Formula & Case & Functional & Remark & Et − Ev (+2/+1), SnO [eV] & Et − Ev (+2/0), SnO [eV] \\
\hline
an O vacancy near the interface of amorphous Al2O3 on SnO(001) & 4.9 Å into the amorphous Al2O3 from interface 2, at a site bonded to 3 Al & HISS & one site in one model; one charge is only metastable; a lower structure may be missing; the same calculation in HSE06 missed its lab check & 0.96 & 0.42 \\